{"formula": "SrMgPF", "sg": "P-3m1", "xc": "r2SCAN meta-GGA", "total magnetic moment per atom [Bohr magnetons per atom]": 0.0}
{"formula": "ScPd4Al3", "sg": "R-3m", "xc": "r2SCAN meta-GGA", "total magnetic moment per atom [Bohr magnetons per atom]": 0.0}
{"formula": "NaMnAs", "sg": "P4/nmm", "xc": "r2SCAN meta-GGA", "total magnetic moment per atom [Bohr magnetons per atom]": 0.0}
{"formula": "RuNF2", "sg": "C2/c", "xc": "r2SCAN+rVV10", "total magnetic moment per atom [Bohr magnetons per atom]": 0.0}
{"formula": "ScMo2N3", "sg": "P31", "xc": "r2SCAN meta-GGA", "total magnetic moment per atom [Bohr magnetons per atom]": 0.0}
{"formula": "Be3In2O4", "sg": "C222_1", "xc": "r2SCAN meta-GGA", "total magnetic moment per atom [Bohr magnetons per atom]": 0.0}
{"formula": "Mn2Fe5GaN8", "sg": "I-4m2", "xc": "r2SCAN meta-GGA", "remark": "the magnetic order is undecided", "total magnetic moment per atom [Bohr magnetons per atom]": 0.2}
{"formula": "MnFe2NiGe2", "sg": "P-3m1", "xc": "r2SCAN meta-GGA", "total magnetic moment per atom [Bohr magnetons per atom]": 1.1}
{"formula": "Lu5ZrMnCo9Si2", "sg": "P3m1", "xc": "r2SCAN meta-GGA", "total magnetic moment per atom [Bohr magnetons per atom]": 0.5}
{"formula": "Ba2CaGe2", "sg": "Pnma", "xc": "r2SCAN meta-GGA", "total magnetic moment per atom [Bohr magnetons per atom]": 0.0}
{"formula": "Bi2ZnFe2O7", "sg": "P2_1", "xc": "r2SCAN+rVV10", "total magnetic moment per atom [Bohr magnetons per atom]": 0.0}
{"formula": "Mg2CoWO6", "sg": "C2/m", "xc": "r2SCAN+U", "total magnetic moment per atom [Bohr magnetons per atom]": 0.0}
{"formula": "FePtSi2", "sg": "P2_1/m", "xc": "r2SCAN meta-GGA", "total magnetic moment per atom [Bohr magnetons per atom]": 0.0}
{"formula": "Ni2Sc2O5", "sg": "P-3", "xc": "r2SCAN+U", "total magnetic moment per atom [Bohr magnetons per atom]": 0.0}
{"formula": "RuSi2O7", "sg": "P2_1/m", "xc": "r2SCAN+rVV10", "remark": "the magnetic order is undecided", "total magnetic moment per atom [Bohr magnetons per atom]": 0.0}
{"formula": "In2CrO3", "sg": "Cm", "xc": "r2SCAN+U", "remark": "the magnetic order is undecided", "total magnetic moment per atom [Bohr magnetons per atom]": 0.5}
{"formula": "HfV2O5", "sg": "P2_1/c", "xc": "r2SCAN+U+rVV10", "remark": "the magnetic order is undecided", "total magnetic moment per atom [Bohr magnetons per atom]": 0.0}
{"formula": "Zn3V2N5", "sg": "Cmc21", "xc": "r2SCAN meta-GGA", "total magnetic moment per atom [Bohr magnetons per atom]": 0.0}
{"formula": "BiCuNi2O6", "sg": "Ibca", "xc": "r2SCAN+U+rVV10", "total magnetic moment per atom [Bohr magnetons per atom]": 0.2}
{"formula": "Ti5NiN", "sg": "C2/m", "xc": "r2SCAN meta-GGA", "total magnetic moment per atom [Bohr magnetons per atom]": 0.0}
{"formula": "PtVSbS6", "sg": "P2_1/m", "xc": "r2SCAN+rVV10", "total magnetic moment per atom [Bohr magnetons per atom]": 0.0}
{"formula": "Zr3O4NF", "sg": "Amm2", "xc": "r2SCAN meta-GGA", "total magnetic moment per atom [Bohr magnetons per atom]": 0.0}
{"formula": "La2TiWS6", "sg": "P21/m", "xc": "r2SCAN+rVV10", "remark": "the magnetic order is undecided", "total magnetic moment per atom [Bohr magnetons per atom]": 0.1}
{"formula": "TcAg2Zn", "sg": "P-31m", "xc": "r2SCAN meta-GGA", "total magnetic moment per atom [Bohr magnetons per atom]": 0.0}